Simulation summary

InAlSe3 in C2/m, at 3 GPa
functional: r2SCAN+D3(BJ)
remark: without LO-TO splitting
highest zone-center phonon frequency: 405 cm⁻¹

In3Al3P5As in Cm, on the lattice of In3Al3P5Sb
functional: HSE06
remark: without LO-TO splitting
highest zone-center phonon frequency: 418 cm⁻¹